Computed values

DFT (r2SCAN) run on Cu2HgSiS4 (space group Pc, monoclinic) (remark: without LO-TO splitting) finished: maximum zone-center phonon frequency (no LO-TO splitting) = 512 1/cm
DD-RSH-CAM run on NaGaSbH (space group P3m1) finished: calculated minimum direct energy gap = 1.840 eV
DFT (r2SCAN) run on Pb3SnSe2Te2 (space group R3m, rhombohedral) finished: calculated energy gap = 0.65 eV
MGGAC run on Pd3Cu (space group I4/mmm, tetragonal) finished: calculated energy gap = 0.00 eV